First-principles data

polar orthorhombic (Pca21) ZrO2 with Sn on 6.25% of the cation sites, (111) film at +2% biaxial strain, one quasi-random Zr30Sn2O64 cell, single domain, axis 1 the long one and 3 along the polarization as counted from fluorite by r2SCAN meta-GGA (remark: not checked against measurements) => elastic constant C11 211 GPa, elastic constant C22 353 GPa, elastic constant C33 356 GPa, elastic constant C23 106 GPa, elastic constant C13 43 GPa, elastic constant C12 70 GPa